Q: What does HSE06 on r2SCAN+rVV10 geometries give for Al+V co-substituted ZrO2 with the tetragonal P42/nmc structure (cation-site fractions: 6.25% Al, 6.25% V) (zero stress, one Zr28Al2V2O64 special quasirandom structure (SQS)) (remark: not checked against measurements; the tetragonal cell is distorted, and is tetragonal only on average)?
A: The computed band gap Eg (counting any defect levels) is 4.02 eV.

Q: What does HSE06 on r2SCAN+rVV10 geometries give for polar orthorhombic (Pca21) Hf0.5Zr0.5O2 with Pr on 18.8% of the cation sites and compensating vacancies on 4.69% of the O sites (stress-free, one quasi-random Hf13Zr13Pr6O61 cell) (remark: not checked against measurements; the polar phase is strongly distorted; 4f levels left out)?
A: The computed band gap Eg (counting any defect levels) is 5.17 eV.

Q: What does HSE06 on r2SCAN+rVV10 geometries give for non-polar orthorhombic (Pbcn) HfO2 with Y on 3.12% of the cation sites and P on 3.12% of the cation sites (stress-free, one quasi-random Hf30YPO64 cell) (remark: not checked against measurements)?
A: The computed band gap Eg (counting any defect levels) is 6.21 eV.

Task: estimate the DFT-LDA result for layered hexagonal phase of AlN containing strontium at 4.17% and zirconium at 4.17% of the cation sites, constrained to stay flat (zero stress, one Al44Sr2Zr2N48 special quasirandom structure (SQS)) (remark: the same calculation in HSE06 missed its lab check).
Answer: computed band gap Eg (counting any defect levels) 2.28 eV

Task: estimate the HSE06 on r2SCAN+rVV10 geometries result for polar o-ZrO2 co-doped on the cation sublattice with Sc (6.25%) and Mo (3.12%) (zero stress, one Zr29Sc2MoO64 special quasirandom structure (SQS)) (remark: not checked against measurements).
Answer: computed band gap Eg (counting any defect levels) 3.23 eV

Task: estimate the HSE06 on r2SCAN+rVV10 geometries result for antipolar o-HfO2 (Pbca) with uncompensated V_O on 3.12% of O sites (epitaxially matched to polar-phase (001) at -2% in-plane biaxial strain, oriented to minimize its own energy, Hf32O62 cell) (remark: not checked against measurements).
Answer: computed band gap Eg (counting any defect levels) 2.28 eV

Q: What does HSE06 on r2SCAN+rVV10 geometries give for wurtzite ZnO with substitutional Li on 8.33% of cations, charge-compensated by O vacancies on 4.17% of the O sublattice (zero stress, one Zn44Li4O46 special quasirandom structure (SQS)) (remark: this method missed its lab check)?
A: The computed band gap Eg (counting any defect levels) is 2.50 eV.

Task: estimate the r²SCAN result for polar orthorhombic (Pca21) Hf0.5Zr0.5O2 with Sr on 6.25% of the cation sites and compensating vacancies on 3.12% of the O sites ((001) film at 0% biaxial strain, one quasi-random Hf15Zr15Sr2O62 cell) (remark: not checked against measurements).
Answer: computed band gap Eg (counting any defect levels) 4.06 eV

Q: What does HSE06 on r2SCAN+rVV10 geometries give for single-layer HfSe2 stacked on polar single-layer Al2Se3 with the α-In2Se3 structure (cells: 1×1 on 1×1, polar layer: strained to match, dipole toward HfSe2, fourfold side at the interface) (remark: not checked against measurements)?
A: The computed band gap Eg is 0.38 eV.

Q: What does HSE06 on r2SCAN+rVV10 geometries give for wurtzite AlN with Zn on 8.33% of the cation sites and Zr on 8.33% of the cation sites ((0001) film at -1% biaxial strain, one quasi-random Al40Zn4Zr4N48 cell, uniform polarization reversal through the layered hexagonal structure)?
A: The computed band gap Eg (at the transition state) is 2.93 eV.

Q: What does HSE06 on r2SCAN+rVV10 geometries give for the SMoSe/SeMoS bilayer of Janus MoSSe in the AbA BcB configuration (layers pressed together at 4 GPa, registry given from bottom to top, anions as capital letters) (remark: not checked against measurements)?
A: The computed band gap Eg is 1.59 eV.

Task: estimate the HSE06 on r2SCAN+rVV10 geometries result for polar o-ZrO2 co-doped on the cation sublattice with Ge (6.25%) and Ti (6.25%) (zero stress, one Zr28Ge2Ti2O64 special quasirandom structure (SQS)) (remark: not checked against measurements; the polar phase is strongly distorted).
Answer: computed band gap Eg (counting any defect levels) 4.83 eV